silicon, aluminum substitutional adjacent to an aluminum substitutional, charge -1, spin 1/2, about D3d symmetry, nucleus: Al with 3 Si at 2.40 to 2.41 Å and 1 Al at 2.64 Å, part of the defect and with the most spin, mean of 2 alike by hybrid DFT (HSE06) (remark: the isotropic part lacks core polarization) -> principal ²⁷Al hyperfine coupling of smallest magnitude 7.50 MHz, intermediate-magnitude principal component of A(²⁷Al) 7.50 MHz, largest-magnitude principal value of the ²⁷Al hyperfine tensor 108 MHz
4H-silicon carbide in P63mc, No. 186, iron interstitial defect, polytype 4H, defect charge +2, defect conc. 1E20/cm3, excl. free-carrier scattering by HSE06 (partly with r2SCAN force constants) + T-matrix and Boltzmann transport (remark: the same calculation in r2SCAN missed its lab check on dopants that give free carriers; the defect's scattering is probably a little low) -> average phonon-defect scattering rate at 2 THz due to force-constant changes only 0.038 ns⁻¹, average phonon-defect scattering rate at 3 THz due to force-constant changes only 0.19 ns⁻¹, average phonon-defect scattering rate at 4 THz due to force-constant changes only 0.60 ns⁻¹, average phonon-defect scattering rate at 6 THz due to force-constant changes only 3.7 ns⁻¹, average phonon-defect scattering rate at 8 THz due to force-constant changes only 45 ns⁻¹, average phonon-defect scattering rate at 12 THz due to force-constant changes only 96 ns⁻¹
Pd3Te2 in Cmcm, r2SCAN structure, axes a < c < b by r2SCAN with spin–orbit coupling -> v_F (Fermi-surface average) 5.67 ×10⁵ m/s
the aqueous half-reaction [Co(OH)(H2O)5]²⁺ + H⁺ + e⁻ ⇌ [Co(H2O)6]²⁺ by ωB97M-V/C-PCM//B3LYP-D4 with no outer waters (remark: the same calculation in ωB97M-V/SMD missed its lab check) -> standard redox potential (vs. SHE) 2.68 V
bixbyite In2O3 in Ia-3, Fe on In's site, charge +1, spin 2, on the In site with 6 O at a mean 2.19 Å, about C2 symmetry, nucleus: O with 3 In at 2.14 to 2.22 Å and 1 Fe at 2.15 Å, 2.15 Å from the atom with the most spin, mean of 2 alike by DD-PBE0 on HSE06 geometries -> a_iso(¹⁷O) -15.0 MHz, anisotropic part b of the ¹⁷O hyperfine interaction (A∥ = a_iso + 2b) -4.94 MHz, eQV_zz/h at the ¹⁷O nucleus 2.06 MHz, Voronoi spin population of the atom 0.131 electrons
hydroxylated α-cristobalite SiO2(101) (single silanols, 4.9 OH/nm²), band of the Si-O stretch of O bonded to Hf and Si (mixed with the motion of the slab's own bonds; one mode per cell) at the reacting site after the step O-H* + Hf(MeCp)2Me(OMe) → O-Hf(MeCp)2(OMe)* + CH4, simulation cell of 1.6 nm² by DFT (PBEsol) (remark: the product may have lower forms) -> average bond length for the stretching mode 1.609 Å
trigonal yttrium oxyfluoride, phosphorus substituting for yttrium, atoms exchanged with reservoirs of the pure elements by hybrid DFT (HSE06) (remark: a hybrid suits this metal reservoir poorly; not checked against measurements) -> defect formation enthalpy with the Fermi energy at midgap 5.14 eV, defect charge state q (E_F at midgap) 2 e, formation energy E_f of the defect with charge +2 for a Fermi level at the top of the valence band -1.49 eV, formation energy E_f of the defect with charge 0 for a Fermi level at the top of the valence band 6.84 eV
interstitial O2 in low-density a-InGaZnO4 (5.53 g/cm³), adjacent to a void, where the charge 0 state is a triplet O2 molecule with no metal bound to either O, Fermi energy at the conduction band edge, relative to gaseous O2 by DD-PBE0 (remark: a learned potential made the glass; not checked against measurements, and a related check on crystals missed; without dispersion; one site in one model) -> defect formation energy, q = 0 0.24 eV, defect formation energy, q = -1 -0.37 eV, defect formation energy, q = -2 -0.62 eV
a-InGaZnO (In:Ga:Zn = 4:2:3), In atom (neighbours O at 2.09, 2.12, 2.14, 2.21 and 2.42 Å; nearest metal In at 3.07 Å; 4.55 Å from the defect) at an O vacancy (charge +1; the missing O was bonded to 4 In; nearest metals In at 2.2 Å, In at 2.3 Å, In at 2.4 Å, In at 2.5 Å and In at 3.2 Å) by DFT (r2SCAN) (remark: not checked against measurements; a learned potential made the glass; it may ionize in a larger cell; this method's Ga and In couplings were 30 to 70% too small in two measured radicals; the isotropic part lacks core polarization; this form is never the stable one in HSE06) -> ¹¹⁵In isotropic hyperfine coupling constant 371 MHz, ¹¹⁵In A-tensor principal value (smallest by absolute value) 368 MHz, intermediate-magnitude principal value of the ¹¹⁵In hyperfine tensor 369 MHz, ¹¹⁵In hyperfine coupling tensor principal component (largest in magnitude) 376 MHz
monoclinic ZrO2(-111), hydroxylated (4.5 bridging OH per nm²), reaction O-H* + Ru(EtCp)(NC4H4) → O-Ru(EtCp)* + pyrrole (Ru(EtCp)(NC4H4) = (ethylcyclopentadienyl)(pyrrolyl)ruthenium), in-plane cell area 1.33 nm², pressure of the gas 10 Pa by transition-state theory on rev-vdW-DF2//r2SCAN+rVV10 (remark: this method missed its lab check on sticking probabilities; a higher saddle may lie on the way; a lower path may exist) -> activation energy for reaction out of the adsorbed state from the Arrhenius equation at 250 °C 1.49 eV, log10 of the rate constant from the adsorbed state in s⁻¹ at 250 °C -0.3, log10(k_rev/s⁻¹) at 250 °C 3.9, log10 of the reactive uptake coefficient at 250 °C -6.4
2H-tungsten diselenide in P63/mmc, No. 194, zirconium substituting for tungsten by r2SCAN+rVV10 with HSE06 band edges (remark: less sure for a partly filled d or f shell; a lower state may be missing) -> E(0/-1) - E_VBM 0.33 eV, E_CBM - E(0/-1) 1.18 eV
H at the Σ3 (111)[1-10] symmetric tilt grain boundary (coherent twin) in fcc Cu, interstitial, 1.51 solute atoms per nm² by r2SCAN + Landauer transport (remark: this method missed its lab check on pure metals' clean boundaries; the solute hardly binds there; the solute's site lies off the boundary plane; may not be converged) -> solute-induced increase in specific grain boundary resistance 0.0279 fΩ m², resistance–area product (RA) 0.0530 fΩ m², mean electron reflectance 5.58 %, Landauer conductance per unit area 1.053 ×10¹⁵ S/m²
a-InGaZnO (In:Ga:Zn = 3:1:2), Zn atom (bonded to 4 O; 1.86 Å from the defect) at an O vacancy (charge +2; the missing O was bonded to 2 In and 2 Zn; nearest metals Zn at 1.9 Å, In at 2.2 Å, In at 2.3 Å, Zn at 2.5 Å and In at 3.6 Å) by HSE06 on r2SCAN geometries (remark: such values missed their lab check; a learned potential made the glass) -> zinc-67 quadrupolar coupling C_Q 33.5 MHz
Mo monomer on Au(111) by transition-state theory on r2SCAN+rVV10 (remark: this method missed its lab check on barriers; only a scale, as the barrier is under 3 kT) -> site-to-site jump frequency per path along the easiest direction at 25 °C 1.8e+11 s⁻¹, site-to-site jump frequency per path along the easiest direction at 100 °C 2.8e+11 s⁻¹, site-to-site jump frequency per path along the easiest direction at 250 °C 4.8e+11 s⁻¹, site-to-site jump frequency per path along the easiest direction at 400 °C 6.4e+11 s⁻¹
trigonal Al3Cu2 in P-3m1, No. 164, vacancy on the aluminum sublattice by RPBE + transition-state theory with r2SCAN vibrations (remark: the same calculation in r2SCAN missed its lab check on diffusion in compounds; its lowest form is Cu vacancy plus Cu on Al's site) -> log10 of the defect diffusivity in the basal plane in cm²/s at 300 °C -9.1
subsurface P interstitial in Ru(0001), 1.7 P atoms/nm², lowest-energy site 2.15–4.3 Å below the surface by r2SCAN+rVV10 on rescaled rev-vdW-DF2 geometries (remark: the same calculation in rev-vdW-DF2 missed its lab check on pure metals) -> reaction energy ΔE for PH3(g) → absorbed P + 3/2 H2(g) (ΔE < 0 exothermic) 3.55 eV, ΔE relative to on-surface P 5.82 eV
polar orthorhombic (Pca21) ZrO2 with Lu on 6.25% of the cation sites and compensating vacancies on 1.56% of the O sites, at zero stress, single quasirandom Zr30Lu2O63 supercell without domain walls, tensor axes: 1 long axis, 3 along P (P = 0 in fluorite) by r2SCAN+rVV10 (remark: not checked against measurements) -> elastic stiffness coefficient c44 (Voigt notation) 82 GPa, elastic stiffness coefficient c55 (Voigt notation) 79 GPa, elastic stiffness coefficient c66 (Voigt notation) 113 GPa
hydroxyl-covered monoclinic HfO2(-111) with OH densities of 2.3 nm⁻² (terminal) and 2.3 nm⁻² (bridging), surface Hf atom (bonded to 6 O, and to N of the adsorbate; 1.7 Å below the adsorbate-free surface's top heavy atom) beside the adsorbed product of the step O-Hf(NEtMe)3* + H2O → O-Hf(NEtMe)2(OH)* + HNEtMe (earlier: Hf(NEtMe)4 binds at O-H and loses NEtMe as HNEtMe), areal coverage of 0.76 per square nanometer by r2SCAN on r2SCAN+rVV10 geometries (remark: the product may have lower forms) -> Bader effective charge of hafnium in the ground state 2.65 e, Bader charge on Hf in the core-hole state, including the charge of the hole 2.77 e
wurtzite GaN in P63mc, interstitial F, charge 0, spin 1/2, about Cs symmetry, nucleus: Ga with 4 N at 1.88 to 1.95 Å, 1.88 Å from the atom with the most spin by hybrid DFT (HSE06) (remark: this charge is never the stable one) -> ⁶⁹Ga quadrupolar coupling constant C_Q 18.2 MHz, asymmetry parameter η 0.49, Voronoi spin population of the atom -0.004 electrons, local s-channel spin population (PAW-sphere projection) -0.006 electrons, site-projected net spin of p character (PAW sphere) -0.010 electrons, N_d↑ − N_d↓ in the atom's PAW sphere 0.011 electrons
alumina, Al primary knock-on atom (PKA), corundum lattice, primary knock-on atom with 6 bonds to O, 190-atom simulation cell at 0 K, initial velocity along [0.57 0.43 -1 -0.31], 3° off the direction of a bond partner, impact parameter 0.1 Å for the O atom 1.9 Å ahead by r2SCAN molecular dynamics -> maximum kinetic energy of any atom other than the PKA at a recoil energy of 11.9 eV 6.0 eV, maximum kinetic energy of any atom other than the PKA at a recoil energy of 17.2 eV 9.5 eV, maximum kinetic energy of any atom other than the PKA at a recoil energy of 20.6 eV 11.9 eV, maximum kinetic energy of any atom other than the PKA at a recoil energy of 24.8 eV 14.9 eV, maximum kinetic energy of any atom other than the PKA at a recoil energy of 29.7 eV 18.6 eV, maximum kinetic energy of any atom other than the PKA at a recoil energy of 35.7 eV 23.2 eV
monoclinic gallium oxide, nitrogen substituting for oxygen, charge +2, spin 1/2, on the O site with 3 Ga at a mean 1.91 Å, about C1 symmetry, nucleus: Ga with 5 O at 1.92 to 2.09 Å and 1 N at 2.10 Å, 2.1 Å from the atom with the most spin by DD-PBE0 on HSE06 geometries (remark: the isotropic part lacks core polarization) -> ⁶⁹Ga isotropic hyperfine coupling -55.1 MHz, Ga-69 dipolar hyperfine constant A_dip (A∥ = A_iso + 2A_dip) 1.89 MHz
a-InGaZnO (In:Ga:Zn = 1:4:1), Ga atom (bonded to 5 O at 1.87 to 2.04 Å) (the lower in coupling of 2 such), pristine, quenched model 1 by LAK on r2SCAN geometries (remark: such values missed their lab check; a learned potential made the glass) -> ⁷¹Ga NMR quadrupolar coupling parameter C_Q -14.0 MHz
cubic molybdenum in Im-3m, No. 229, stretched along [211], otherwise unconstrained by DFT (r2SCAN) -> smallest Christoffel matrix eigenvalue ρv² over all directions at 17.5% tensile strain 23.5 GPa
thiophene adsorbed on a free monolayer of MoS2, molecularly adsorbed at 0.72 per nm² by HSE06-D3//r2SCAN+rVV10 (remark: not checked against measurements) -> adsorption energy, defined as E(adsorbate/surface) − E(surface) − E(free adsorbate) -0.66 eV